Computed values

Crystal, Case, Theory, "Gold-fluorine distance in the transition-state geometry, for the bond that forms [Å]", Au-F separation at the saddle point (bond broken in the reaction) [Å], "ω_imag at the TS, lower bound on its absolute value [cm^-1]"
Au(111) at a terrace loading of 3.4 F/nm², "etch step *AuF2 + *F → AuF3(g) (the Au is an adatom, and takes F from the terrace), surface unit cell of 1.16 nm²", r2SCAN+rVV10, 2.07, 3.79, 84